Simulation summary

Task: estimate the AM05 result for trigonal LaLuO3 (lanthanum lutetium oxide) (P3m1, #156) (-1.6% uniaxial strain along [0001]).
Answer: energy relative to the unstrained structure 1.283 meV/atom and tension-positive uniaxial stress -1.758 GPa

Q: What does PBEsol give for orthorhombic SiO2 (silicon dioxide) (C222_1, #20) (+1% biaxial strain in the (001) plane)?
A: The energy relative to the unstrained structure is 0.618 meV/atom and the avg. in-plane stress (+ = tension) is 0.686 GPa.

Task: estimate the SevenNet-0 (machine-learned potential) result for tetragonal CaLa2S4 (calcium lanthanum sulphide) (I-42d, #122) (-2% biaxial strain in the (001) plane).
Answer: energy relative to the unstrained structure 7.671 meV/atom and avg. in-plane stress (+ = tension) -2.744 GPa

Q: What does PBE give for trigonal SnSi5C4Ge2 (P3m1, #156) (+1.2% uniaxial strain along [1-100]) (remark: doubtful)?
A: The energy relative to the unstrained structure is 0.823 meV/atom.

Task: estimate the r²SCAN result for GaAlSb2 (C2/m) (-1% biaxial strain in the (001) plane) (remark: doubtful).
Answer: energy relative to the unstrained structure 1.979 meV/atom

Q: What does PET-OMat-S (machine-learned potential) give for orthorhombic Pb2HfSnO6 (Pmm2, #25) (-2% biaxial strain in the (010) plane)?
A: The energy relative to the unstrained structure is 8.732 meV/atom and the avg. in-plane stress (+ = tension) is -5.054 GPa.

Q: What does PET-OMAD-S (machine-learned potential) give for tetragonal ZrMoC2 (P4/mmm, #123) (+2.25% uniaxial strain along [001])?
A: The energy relative to the unstrained structure is 8.869 meV/atom and the tension-positive uniaxial stress is 10.61 GPa.

Task: estimate the PET-OMAD-S (machine-learned potential) result for trigonal WMo2N3 (P-3m1, #164) (+3% biaxial strain in the (0001) plane).
Answer: energy relative to the unstrained structure 31.34 meV/atom and avg. in-plane stress (+ = tension) 16.32 GPa

Task: estimate the r²SCAN result for monoclinic Mg2CdZnO4 (Pm, #6) (+1.12% shear strain between [001] and [010]).
Answer: energy relative to the unstrained structure 0.151 meV/atom and shearing stress (τ) 0.338 GPa

Q: What does PBEsol give for orthorhombic NbPF (Cmmm, #65) (-3.6% uniaxial strain along [010]) (remark: doubtful)?
A: The energy relative to the unstrained structure is 23.67 meV/atom.

Task: estimate the PET-OMat-S (machine-learned potential) result for orthorhombic MgCoO2 (Pmmm, #47) (+2% biaxial strain in the (100) plane).
Answer: energy relative to the unstrained structure 7.413 meV/atom and avg. in-plane stress (+ = tension) 6.034 GPa

Q: What does PET-OMat-S (machine-learned potential) give for rhombohedral ZrMoN2 (R-3m, #166) (+2.25% shear strain between [0001] and [11-20])?
A: The energy relative to the unstrained structure is 3.363 meV/atom and the shearing stress (τ) is 4.246 GPa.